Simulation summary

initially bare MgO(100), after adsorbing 5.7 HBr per nm², 1.41 nm² cell by r2SCAN+rVV10 (remark: a rebuilt layer, which a real surface needn't reach; from a provisional projection) => mean ICOHP in the starting surface of the oxygen–magnesium back bonds that remain intact, surface O subsequently bonded to 1 added H -1.45 eV, average O-Mg back-bond ICOHP after surface modification (unbroken bonds, surface O with 1 added H) -1.18 eV